First-principles data

wurtzite Al0.67Sc0.33N with substitutional Hf (2.08% of cations) and substitutional C (2.08% of anions) (stress-free, one quasi-random Al31Sc16HfCN47 cell, uniform polarization reversal through the layered hexagonal structure) was studied in r²SCAN+rVV10, where its transition-state cell volume normalised by the number of cation sites equals 22.19 Å³, its c/a ratio at the transition state equals 1.281 and its calculated energy band gap (at the transition state) equals 1.65 eV.
Within LAK on r²SCAN geometries, an O atom (bonded to 2 In and 2 Ga; 3.32 Å from the defect) at an O vacancy (charge +2; the missing O was bonded to 2 In and 2 Ga; nearest metals In at 1.8 Å, Ga at 2.1 Å, In at 2.2 Å, Ga at 2.6 Å and Ga at 3.4 Å) in In-Ga-O in the amorphous phase (In:Ga at. ratio 2:1) (remark: such values missed their lab check; a learned potential made the glass; includes a lasting rearrangement of the glass) is found to have a C_Q (e²qQ/h) of ¹⁷O of 1.37 MHz.
Phosphorus on the gallium site (P_Ga) in zincblende GaP (charge +1, spin 1/2, about C3v symmetry, nucleus: Ga with 4 P at 2.34 to 2.36 Å, 2.34 Å from the atom with the most spin, mean of 3 alike) was studied in DD-PBE0 on HSE06 geometries, where its ∫(ρ↑ − ρ↓) dV over the atom's Voronoi cell equals 0.013 electrons.
Within harmonic transition-state theory on rev-vdW-DF2, the reaction AlCl* → Al* + Cl* on Al/Rh-terminated RhAl(110) precovered with 5.9 Cl per nm² (1.01 nm² cell) (remark: this method missed its lab check on clean surfaces' barriers; an adsorbed state may be short-lived; only an estimate, as no saddle converged) is found to have a log₁₀ of the forward rate constant kf (s⁻¹) at 200 °C of -2.9, a log₁₀ of the forward rate constant kf (s⁻¹) at 300 °C of -0.2, a log₁₀ of the forward rate constant kf (s⁻¹) at 400 °C of 1.6 and a log10 of the reverse rate coefficient in s⁻¹ per surface site at 300 °C, for unit coverages of the reacting species of 11.4.
Within RPBE//rev-vdW-DF2, SiI3OC(CH3)(CHC(CH3)(O))(ads) → acac(ads) + SiI3(ads) on NiSi(010) with Ni/Si termination (axes b < a < c) (acac: acetylacetonate) (remark: a lower, chelated state may have been missed; it probably has a faster way to split; may include a sideways shift of the top layer, which this method favours; only an estimate, as no saddle converged; the top lies below the separated reactants or products) is found to have an activation energy from the adsorbed reactant of -0.06 eV.
Within HSE06 on r²SCAN geometries, an O atom (bonded to 4 In; 2.58 Å from the defect) at an O vacancy holding one H (charge +1; as H on metal; the missing O was bonded to 4 In; nearest metals In at 1.9 Å, In at 2.3 Å, In at 2.6 Å, In at 2.8 Å and In at 3.3 Å) in In-Ga-O in the amorphous phase (In:Ga at. ratio 3:1) (remark: such values missed their lab check; a learned potential made the glass) is found to have a C_Q (e²qQ/h) of ¹⁷O of 1.98 MHz.
Within rev-vdW-DF2, the band of the Si-O stretch of OH bonded to Hf and Si (one mode per cell) at the reacting site after the step O-HfI3* + H2S → O-HfI2(SH)* + HI (earlier: HfI4 binds at O-H and loses I as HI) on α-cristobalite SiO2(101) with a single-silanol density of 4.9 nm⁻² (1.6 nm² cell) (remark: the product may have lower forms) is found to have a mean internuclear distance r of the bonds taking part in the stretch of 1.693 Å.
The reaction OH* + HCOOH → O2CH* + H2O (surface group's replacement) on hydroxylated rutile SnO2(110) at terminal and bridging OH coverages of 4.7 and 4.7 per nm² (1.29 nm² cell) was studied in r²SCAN+rVV10 (remark: not checked against measurements; sensitive to the slab's thickness), where its energy barrier measured from the adsorbed state equals 1.03 eV, its ΔE‡ measured from the infinitely separated reactants equals 0.26 eV and its backward barrier from the adsorbed products equals 1.01 eV.
Within r²SCAN+rVV10//rev-vdW-DF2, CH3CCHCCH adsorbed on Al-terminated Ni2Al3(10-11) (remark: the same calculation in rev-vdW-DF2 missed its lab check) is found to have a ΔE_form (ref. CH4(g) and H2(g)) of 5.22 eV.
Within binary-encounter-Bethe (BEB) theory on G0W0 levels//ωB97X-D3(BJ), gaseous AlH(NMe2) (name: (dimethylamido)hydridoaluminium) (remark: not checked against measurements) is found to have an electron energy at the ionization cross section maximum of 66 eV.
Within LDA on r²SCAN+rVV10 geometries, a shorted capacitor of wurtzite Al0.86B0.14N (0001) between Cu(111) electrodes (8 cation planes thick, ordered alloy with zigzag chains of the rarer cation, fcc Cu strained to fit the film, abrupt single-domain model) (remark: the same calculation in r2SCAN+rVV10 missed its lab check; the electrode is strained by up to 6.1%; includes any change in the interface's bonding) is found to have a change in the interfacial barrier EC − EF on ferroelectric switching (P away from minus toward the electrode) of 0.60 eV.
Within LAK with a full core hole on r²SCAN geometries, an O atom (neighbours Zn at 1.99 Å (which has 4 O), In at 2.13 Å (5 O), In at 2.14 Å (5 O), In at 2.15 Å (5 O); 2.81 Å from the defect) at an O vacancy (charge +2; the missing O was bonded to 3 In and 1 Zn; nearest metals In at 2.0 Å, Zn at 2.2 Å, In at 2.4 Å, In at 2.5 Å and In at 3.5 Å) in In-Zn-O in the amorphous phase (In:Zn at. ratio 1:1) (1 eV broadening, energy scale calibrated to ZnO's measured peak) (remark: such values missed their lab check; a learned potential made the glass) is found to have an E_onset (O K-edge, σ = 0.25 Mb) of 532.11 eV, an O K-edge XAS intensity-weighted average energy (IWAE, 528–548 eV) of 538.13 eV, an O K-edge XAS peak position (1st of 2 peaks) of 533.4 eV and an E_peak (O K-edge XAS, 2nd of 2 peaks) of 535.5 eV.
The etch step (*Ge)GeF3 → *GeF + GeF2(g) (GeF2 leaving; once the site has reacted with 2 HF) on Ge(100)-2×1 with the dangling bond of every dimer atom saturated by one H (1.28 nm² cell) was studied in HSE06-D3(BJ)//r²SCAN+rVV10 with a ωB97M-V cluster correction (remark: r2SCAN+rVV10 missed its lab check on barriers), where its energy barrier equals 1.05 eV and its overall Ea (max. rise from any state to a later one, incl. desorption) equals 1.05 eV.
Within r²SCAN, a Ga atom (bonded to 4 O; 2.90 Å from the defect) at interstitial H (charge -1; as a hydroxyl; nearest metals Ga at 2.5 Å, Zn at 2.6 Å, Zn at 2.6 Å, Zn at 2.9 Å and Ga at 2.9 Å) in amorphous 1:1:4 indium-gallium-zinc oxide (remark: not checked against measurements; a learned potential made the glass; it may ionize in a larger cell; metals trap two of the electrons, and in HSE06 such forms are almost never as stable as charge +1; without the cell's charged background, about 0.2 eV higher per unit of positive charge; with the core hole its sign may differ) is found to have an initial-state Ga 1s binding energy relative to the average for gallium in the defect-free film of 0.14 eV and an initial-state Ga 1s core-level shift (CLS) from the same atom's binding energy in the pristine structure of 0.09 eV.
Within r²SCAN, cubic CdTe in F-43m (in tension along [221], other stresses relaxed) is found to have a [1-10] lateral strain at a longitudinal tensile strain of 1% of -0.1 %, a [1-10] lateral strain at a longitudinal tensile strain of 2.5% of -0.2 %, a [1-10] lateral strain at a longitudinal tensile strain of 5% of -0.2 %, a [1-10] lateral strain at a longitudinal tensile strain of 7.5% of -0.3 %, a [1-10] lateral strain at a longitudinal tensile strain of 10% of -0.3 % and a [1-10] lateral strain at a longitudinal tensile strain of 12.5% of -0.1 %.
The reaction Ge-Se + HF → Ge-F + H-Se of one molecule with one Ge-Se bond in GeSe2 in non-crystalline form (lowest found in a search over such bonds) was studied in r²SCAN+rVV10 (remark: barely checked against measurements; a learned potential made the glass; probably about 0.2 eV too low, to judge by coupled cluster on molecules), where its E(TS) − E(free molecule) − E(empty glass) equals 0.35 eV.
Within r²SCAN, an O atom (bonded to 3 In and 1 Zn; 3.43 Å from the defect) at an O vacancy holding one H (charge -1; as H on metal; the missing O was bonded to 4 In; nearest metals In at 1.7 Å, In at 1.9 Å, In at 2.6 Å, In at 2.6 Å and In at 4.0 Å) in amorphous 10:1:1 indium-gallium-zinc oxide (remark: such values missed their lab check; a learned potential made the glass; it may ionize in a larger cell; metals trap two of the electrons, and in HSE06 such forms are almost never as stable as charge +1) is found to have a C_Q (e²qQ/h) of ¹⁷O of -2.07 MHz and a ηQ of 0.87.
Within r²SCAN+rVV10, diamond(100)-(2×1):H (one H on each dimer atom) with 4.0 HCl/nm² adsorbed (1.01 nm² cell) (remark: a rebuilt layer, which a real surface needn't reach; this method missed its lab check on level shifts) is found to have a ΔV_vac relative to the unmodified surface, referenced to the bulk-like potential in the slab interior of 0.73 eV.
A C atom (in C3NiO3; bonded to O and Ni, and to Rh of the surface; one of 2 alike) of the adsorbed product of the step Ni(CO)4 → Ni(CO)3* + CO* on uncovered (111) face of rhodium (coverage 1.01 per nm²) was studied in r²SCAN ΔSCF on r²SCAN+rVV10 geometries (remark: not checked against measurements; the product may have lower forms), where its C 1s BE shift (adsorbate-free surface WF added, ref. C bound to O and Ni in Ni(CO)4 gas) equals -3.18 eV, its initial-state part of the C 1s shift (relative to C bonded to O and Ni in gaseous Ni(CO)4, after adding the adsorbate-free surface's work function) equals 0.02 eV and its final-state (screening) part of the C 1s shift (relative to C bonded to O and Ni in gaseous Ni(CO)4, after adding the adsorbate-free surface's work function) equals -3.20 eV.
the reaction Ru(C2H5)Cp(CO)2* → Ru(C2H5)(CO)2* + (Cp)* on Ru(10-15) precovered with 8.9 O per nm² (1.69 nm² cell) was studied in harmonic transition-state theory on RPBE//rev-vdW-DF2 (remark: the layer has a lower arrangement that the search missed; the layer rearranges into a higher form than its reference, and a lower one may exist; the search may have missed a lower arrangement of the layer; DFT didn't follow the whole path; may be too fast, as any rise to the separated fragments isn't counted), where its log10 of the reactive sticking probability at 300 °C, assuming no blocking by the layer equals -28.5.
Within RPBE//rev-vdW-DF2, CH3CH(CH3)NC(CH3)NC(CH3)CH3 on Al/Cu-terminated θ-CuAl2(101) (remark: the same calculation in rev-vdW-DF2 missed its lab check) is found to have a ΔE_ads (negative for stable adsorption) of -0.40 eV and an E_form (ref. CH4(g), NH3(g), H2(g)) of 8.91 eV.
Within HSE06 ΔSCF on r²SCAN+rVV10 geometries, a C atom (in C2H6N; bonded to 3 H and N; C-N 1.46 Å) of reacted W(NtBu)2(NMe2)2 (split into C10H24N3W (on Al and N) and C2H6N (on Al)) on bare AlN(10-10) surface (coverage 0.59 per nm²) (remark: its lab check passed, but had no case like this; other products may be lower) is found to have a C 1s binding energy (referenced to the vacuum level of the adsorbate-free surface, calibrated to one measured line) of 289.78 eV.
a Si vacancy near the pseudomorphic Si0.5Ge0.5/Si(001) interface (4.8 Å into the Si from interface 1, at a site bonded to 4 Si) was studied in HISS (remark: one site in one model; the same calculation in HSE06 missed its lab check), where its effective U for charge state 0 equals 0.41 eV and its effective U for charge state -1 equals 0.27 eV.
bulk AlAs (F-43m) in which O substitutes for 6.25% of the As (N_O = 1.4×10²¹ cm⁻³) (periodic array of neutral dopants, at the undoped r2SCAN lattice, site symmetry 3m, no spin-orbit coupling) was studied in r²SCAN (remark: not checked against measurements), where its spin-down (minority) shift on doping of the lowest branch of the split conduction band edge equals -0.661 eV, its spectral wt. (lowest CB-edge sublevel, minority spin) equals 10 %, its doping-induced shift of the second-lowest level of the split conduction band edge (minority spin) equals 0.029 eV, its 2nd-lowest Ec sublevel spectral weight (minority spin) equals 64 %, its minority-spin ΔECB of the third-lowest split conduction band edge level on doping equals 0.417 eV and its share of spectral weight in the third-lowest sublevel of the split CBM, minority spin equals 21 %.